Computed values

r²SCAN run on Ga3Ir2Sr4 in C2/m finished: elastic tensor component C44 = 30.0 GPa, elastic tensor component C55 = 23.1 GPa, elastic tensor component C66 = 31.3 GPa, elastic tensor component C15 = -2.1 GPa, elastic tensor component C25 = -6.8 GPa, elastic tensor component C35 = 8.5 GPa
r²SCAN run on Y6C3Te in P21/m finished: elastic tensor component C11 = 134 GPa, elastic tensor component C12 = 44.5 GPa, elastic tensor component C13 = 44.0 GPa, elastic tensor component C22 = 170 GPa, elastic tensor component C23 = 42.6 GPa, elastic tensor component C33 = 121 GPa
r2SCAN+rVV10 run on AsSe4Te in C2/m finished: elastic tensor component C46 = 1.6 GPa
r2SCAN+rVV10 run on C22H28F2O9 in C2 finished: elastic tensor component C44 = 5.6 GPa, elastic tensor component C55 = 9.7 GPa, elastic tensor component C66 = 5.3 GPa, elastic tensor component C15 = -3.9 GPa, elastic tensor component C25 = -1.5 GPa, elastic tensor component C35 = -7.8 GPa
r2SCAN+U run on MgO8V4 in Pm finished: elastic tensor component C44 = 80.7 GPa, elastic tensor component C55 = 54.1 GPa, elastic tensor component C66 = 71.4 GPa, elastic tensor component C15 = 29.3 GPa, elastic tensor component C25 = 27.2 GPa, elastic tensor component C35 = 56.2 GPa
r²SCAN run on AgInMg2S4 in Cm finished: elastic tensor component C46 = 0.0 GPa
r²SCAN run on ORhSbY in P4/nmm finished: elastic tensor component C11 = 157 GPa, elastic tensor component C12 = 91.2 GPa, elastic tensor component C13 = 74.7 GPa, elastic tensor component C33 = 96.0 GPa, elastic tensor component C44 = 34.4 GPa, elastic tensor component C66 = 75.0 GPa
r²SCAN run on AuBaIn2Si in I4mm finished: elastic tensor component C11 = 81.2 GPa, elastic tensor component C12 = 46.9 GPa, elastic tensor component C13 = 45.5 GPa, elastic tensor component C33 = 97.6 GPa, elastic tensor component C44 = 36.6 GPa, elastic tensor component C66 = 34.2 GPa
r²SCAN run on Ti3Al7 in C2/m finished: elastic tensor component C46 = -0.7 GPa
r2SCAN+rVV10 run on magnesium hexafluoroantimonate in P-1 finished: elastic tensor component C24 = 1.7 GPa, elastic tensor component C25 = -1.2 GPa, elastic tensor component C26 = 0.3 GPa, elastic tensor component C34 = -0.1 GPa, elastic tensor component C35 = -3.0 GPa, elastic tensor component C36 = 1.0 GPa
r2SCAN+rVV10 run on CaInBi2 in P4/mmm finished: elastic tensor component C11 = 47.9 GPa, elastic tensor component C12 = 29.9 GPa, elastic tensor component C13 = 21.7 GPa, elastic tensor component C33 = 97.5 GPa, elastic tensor component C44 = 8.8 GPa, elastic tensor component C66 = 22.7 GPa
r2SCAN+rVV10 run on europium trichloride in P2_1/m finished: elastic tensor component C11 = 54.4 GPa, elastic tensor component C12 = 34.1 GPa, elastic tensor component C13 = 21.1 GPa, elastic tensor component C22 = 70.6 GPa, elastic tensor component C23 = 31.4 GPa, elastic tensor component C33 = 54.3 GPa
r²SCAN run on Ge7Si9 in P1 finished: elastic tensor component C24 = 0.0 GPa, elastic tensor component C25 = 0.1 GPa, elastic tensor component C26 = 0.0 GPa, elastic tensor component C34 = 0.1 GPa, elastic tensor component C35 = 0.1 GPa, elastic tensor component C36 = 0.0 GPa
r²SCAN run on CrMoNbTa in F-43m finished: elastic tensor component C11 = 341 GPa, elastic tensor component C12 = 115 GPa, elastic tensor component C44 = 71.1 GPa
r2SCAN+rVV10 run on SrBiAuTe3 in P21/m finished: elastic tensor component C11 = 41.6 GPa, elastic tensor component C12 = 24.7 GPa, elastic tensor component C13 = 34.7 GPa, elastic tensor component C22 = 76.4 GPa, elastic tensor component C23 = 28.0 GPa, elastic tensor component C33 = 48.8 GPa
r²SCAN run on Ca3Ge3Pd in Cmcm finished: elastic tensor component C11 = 115 GPa, elastic tensor component C12 = 35.5 GPa, elastic tensor component C13 = 47.1 GPa, elastic tensor component C22 = 113 GPa, elastic tensor component C23 = 34.7 GPa, elastic tensor component C33 = 108 GPa